Li₂ZnGeS₄ in I-42m
functional: HSE06
calculated E_gap: 3.45 eV
measured: Li2ZnGeS4 (α, orthorhombic): band gap = 4.07 eV

FeNi₅Al intermetallic in P4/mmm
functional: PBEsol
remark: not the ground state
net magnetization: 0.00 μB/atom

NaLuRhSb in F-43m
functional: HSE06
calculated E_gap: 0.30 eV

MnZn intermetallic in P4/mmm
functional: r2SCAN
elastic modulus C12: 29.64 GPa
elastic modulus C13: 86.63 GPa
elastic modulus C33: 108.0 GPa
elastic modulus C44: 84.96 GPa
largest local magnetic moment (spin contribution): 3.877 μ_B
Poisson's ratio (Voigt–Reuss–Hill average): 0.290
measured: Mn0.50Zn0.50 (alloy, β1, CsCl type, Pm-3m): ordered moment = 3.4 μB (for Mn, canted, total Mn moment, neutron diffraction)

La₂Rh₄FeBi₃ intermetallic in P-4m2
functional: r2SCAN+SOC
remark: not the ground state
net magnetization: 0.28 μB/atom

ordered SnMoSe₁.₅Te₂.₅ in Cm, pressurized to 8 GPa
functional: vdW-DF2
density of states within about 0.4 eV of the Fermi energy: 0.502 states/eV per atom

ICl₃ in P-1, pressurized to 0.5 GPa
functional: r2SCAN+rVV10
reciprocal of the direction-averaged inverse hole effective mass: 2.104 m_0

plutonium chloride (PuCl₃), atomically thin sheet
functional: HSE06
VBM depth below vacuum: 6.76 eV

Nb₄W₂CoNi intermetallic in R-3m, +2% biaxial strain parallel to (0001)
functional: PBEsol+DMFT
remark: doubtful: differences from other cells or methods may come from unequal k-meshes, smearings or other settings
maximum dynamically screened moment of a d shell in the paramagnetic state: 0.742 μ_B
mass enhancement factor: 1.600

CdH₁₂TeO₉ in R3, pressurized to 3 GPa
functional: HSE06
atomic volume: 9.0 A^3/atom

UCo4B in P6/mmm
functional: PBEsol
remark: doubtful
formation enthalpy: -0.30 eV per atom

TiMo2TaS8 in P-6m2, -0.8% uniaxial strain along [1-100]
functional: r2SCAN+D3(BJ)
cell parameter a: 3.229 Å
c-axis length: 24.42 Å
D_calc: 5.074 g cm⁻³
mean NN distance: 2.417 Å
minimum first-shell coordination distance d_min of S: 2.405 Å
distance from S to its farthest first-shell neighbor: 2.448 Å

Bi2CN2O2 in P-3m1
functional: LDA
calculated E_gap: 1.82 eV

SbAs3Te6 in P21/m
functional: PBEsol
remark: doubtful: it relaxed to a cell whose proportions differ from the given one's by over 8%
atomic volume: 29.7 A^3/atom

Al2SeS in Cm
functional: r2SCAN+D3(BJ)
bulk elastic modulus: 24 GPa

silver iodide (AgI₄) in C2/m
functional: rev-vdW-DF2
remark: doubtful: the average over energy may be far from the value at the Fermi level itself, and can even change the other way
density of states within about 0.2 eV of the Fermi energy: 0.581 states/eV per atom